First-principles data

Task: estimate the PBE0-D3(BJ)/SMD//B3LYP-D4 result for the aqueous cleavage of the Si-O bond of Si(OSiH3)2(O⁻)-OSiH3 (a cluster model of SiO2 in an alkali) by HF2⁻ (explicit solvation by 3 further H2O, 1 mol dm⁻³ etchant, by an associative mechanism) (remark: this method missed its lab check; continuum solvation is poor at so high a charge).
Answer: maximum Gibbs energy rise from the reactants or any minimum to a later transition state at 25 °C 50.6 kJ/mol and log10 of the reaction rate per bond in 1/s from the Eyring equation at 25 °C with 1 M etchant 3.9

Q: What does r2SCAN ΔSCF give for an O atom (of a hydroxyl; neighbours Ga at 1.89 Å (which has 4 O), Zn at 2.03 Å (4 O); H at 0.999 Å; 1.0 Å from the defect) at interstitial H (charge +1; as a hydroxyl; nearest metals Ga at 2.4 Å, Zn at 2.4 Å, Zn at 2.5 Å, Zn at 2.9 Å and Zn at 3.0 Å) in amorphous Ga-Zn-O with Ga:Zn = 1:2 (remark: a learned potential made the glass; includes a lasting rearrangement of the glass; without the cell's charged background, about 0.2 eV higher per unit of positive charge)?
A: The O 1s chemical shift in binding energy, referenced to the average of all O sites in the defect-free film is 1.19 eV.

Task: estimate the DFT-HSE06 result for Mo on Cd's site in zinc-blende CdTe [F-43m] (net spin 2 μB at charge +2 and 3 μB at charge +1).
Answer: ΔQ (+2/+1) 6.35 amu^½ Å and largest single-atom relaxation between charge states +2 and +1 0.24 Å

Q: What does DFT-r2SCAN give for a Ga atom (with a share of the trapped electrons; neighbours O at 1.81, 1.98 and 2.02 Å; nearest metal Ga at 2.32 Å; 2.51 Å from the defect) at an O vacancy holding one H (charge -1; as H on metal; the missing O was bonded to 3 Ga; nearest metals Ga at 1.8 Å, Ga at 1.8 Å, Ga at 2.5 Å, Ga at 3.4 Å and Ga at 3.7 Å) in amorphous Ga-Zn oxide (Ga:Zn = 5:1) (remark: such values missed their lab check; a learned potential made the glass; metals trap two of the electrons)?
A: The ⁷¹Ga quadrupole coupling constant (C_Q) is -36.1 MHz and the η (EFG) is 0.35.

Task: estimate the DFT-HSE06 result for interstitial C in PbZrO3 [Pbam] (remark: a lower state may be missing; this method missed its lab check).
Answer: q_max (stable charge states) 4 e and lowest stable charge state -2 e

Task: estimate the DD-PBE0 on HSE06 geometries result for Nb on the Hf site complexed with a missing O atom in m-hafnium(IV) oxide (charge -3, spin 1, on the O site with 3 Hf at a mean 2.08 Å, about C1 symmetry, nucleus: O with 2 Hf at 1.99 to 2.06 Å and 1 Nb at 2.10 Å, 2.1 Å from the atom with the most spin) (remark: the ground state is unsure).
Answer: ¹⁷O isotropic hyperfine coupling constant 3.10 MHz, anisotropic part b of the ¹⁷O hyperfine interaction (A∥ = a_iso + 2b) 1.48 MHz, ¹⁷O quadrupole coupling constant -1.19 MHz and atomic spin population (Voronoi partitioning) 0.083 electrons

Task: estimate the HSE06 ΔSCF result for an O atom (bonded to 3 Al at 1.75 to 1.99 Å; 2.7 Å from the defect's centre; 1.3 Å into the amorphous Al2O3 from the interface) at an O vacancy with added H (charge +1; 0.9 Å into the amorphous Al2O3 from the interface) in a stack of a-Al2O3/β-Ga2O3(-201) (remark: atoms' shifts narrowly missed their lab check; one small model of the interface; the glass has partly ordered; includes this model's interface dipole).
Answer: O 1s CLS vs. the mean O 1s line in pristine β-Ga2O3 0.63 eV

Q: What does DFT-r2SCAN give for an O atom (bonded to 1 Ga and 2 Zn; 2.84 Å from the defect) at an O vacancy holding one H (charge +1; as H on metal; the missing O was bonded to 1 In, 1 Ga and 1 Zn; nearest metals Zn at 1.9 Å, In at 2.2 Å, In at 3.0 Å, Zn at 3.1 Å and Zn at 3.1 Å) in amorphous In-Ga-Zn oxide (In:Ga:Zn = 2:1:3) (remark: such values missed their lab check; a learned potential made the glass; includes a lasting rearrangement of the glass)?
A: The C_Q(¹⁷O) is -3.60 MHz and the η (EFG) is 0.63.